First-principles data

At the DFT (PBEsol) level, the (100) surface of SrMgAgSn2 in I-4m2 (11.5 Å film) shows a computed bandgap of 0.00 eV.
At the HSEsol level, AlPt<sub>2</sub>Y(11-20) surface in R-3m (slab thickness = 4.3 Å) shows a computed bandgap of 0.00 eV.
At the DFT-LDA level, Ag<sub>2</sub>MgGeSe<sub>4</sub> in C2 shows a computed bandgap of 0.36 eV.
According to AM05, ZnNiPt<sub>2</sub> in I4/mmm has a computed bandgap of 0.00 eV.
At the r2SCAN meta-GGA level, In<sub>2</sub>Zn<sub>4</sub>AsPN<sub>8</sub> in Pm shows a computed bandgap of 1.63 eV.
According to HSE06 hybrid DFT, Ti<sub>6</sub>CN<sub>2</sub>O<sub>3</sub>(100) surface in C2/m (slab thickness = 19.1 Å) has a computed bandgap of 0.00 eV.
At the HSE06 hybrid DFT level, the (100) surface of BaAu2Ga2 in I4/mmm (6.8 Å film) shows a computed bandgap of 0.00 eV.
At the HSE06 hybrid DFT level, NaAuBr2 in R-3m shows a computed bandgap of 4.14 eV.
At the HSE06 hybrid DFT level, HgCd<sub>2</sub>Se<sub>2</sub>Te(010) surface in Cm (slab thickness = 8.8 Å) shows a computed bandgap of 1.83 eV.
According to HSE06 hybrid DFT, Ga<sub>2</sub>ZnPoTe<sub>3</sub> in Cm has a computed bandgap of 0.97 eV.
According to TM, Ag<sub>3</sub>SeF<sub>2</sub> in Immm has a computed bandgap of 0.00 eV.
According to HSE06+D3(BJ), SnTaS<sub>4</sub> in P2<sub>1</sub>/m has a computed bandgap of 0.00 eV.
At the SCAN+rVV10 level, Ba<sub>5</sub>Sb<sub>4</sub> in Cmce shows a computed bandgap of 0.47 eV.
At the HSE06 hybrid DFT level, GaKH<sub>2</sub> in Cmcm shows a computed bandgap of 1.85 eV.
At the HSE06 hybrid DFT level, the (001) surface plane of rubidium trichlorostannate (RbSnCl<sub>3</sub>) in P2<sub>1</sub>/m (slab thickness = 7.8 Å) shows a computed bandgap of 4.77 eV.
At the HSE06@PBE level, a sheet of ordered Sn<sub>0.5</sub>Ge<sub>0.5</sub>Sb<sub>2</sub>Te<sub>4</sub> in C2/m (1 ML) shows a computed bandgap of 0.84 eV.